Q: What does the Bethe-Salpeter equation (on r²SCAN's bands, from HSE06's gap) give for Sr$_{3}$Ga$_{2}$O$_{6}$ [P2$_{1}$] (gap: HSE06)?
A: The first bright exciton energy (based on the HSE06 gap) is 4.24 eV.

Task: estimate the the Bethe-Salpeter equation (on r²SCAN's bands, from HSE06's gap) result for KLaTiO$_{4}$ [P4/nmm] (gap: HSE06).
Answer: first bright exciton energy (based on the HSE06 gap) 3.82 eV

Q: What does the Bethe-Salpeter equation (on r²SCAN's bands, from HSE06's gap) give for SnXe7I8F56 [C2/m] (gap: HSE06)?
A: The first bright exciton energy (based on the HSE06 gap) is 3.41 eV.

Task: estimate the the Bethe-Salpeter equation (on r²SCAN's bands, from HSE06's gap) result for double perovskite barium indium tantalate (gap: HSE06).
Answer: first bright exciton energy (based on the HSE06 gap) 5.29 eV